Compound & Symmetry & Theory & Remark & Formation energy [eV per atom] \\
\hline
BeZnTe2 & Pmc2_1, #26 & PET-OMat-S+D3(BJ) (machine-learned potential) & - & -0.34 \\
Cu2Ge & Fm-3m, #225 & MS0 & - & 0.09 \\
Hf2MoAu & Fm-3m, #225 & PBEsol & - & -0.29 \\
Mo3CuAl4 & P4/mmm, #123 & PET-OMAD-S (machine-learned potential) & - & -0.12 \\
Ba2H2BrI & P4mm, #99 & PBEsol & - & -1.46 \\
CaPd2PSi & I4mm, #107 & RPA@r²SCAN & - & -0.82 \\
MnCoB & Ima2 & r²SCAN & - & -0.31 \\
HfMoS3Te & P3m1 & r²SCAN & doubtful: it includes the strain energy of another functional's geometry & -1.08 \\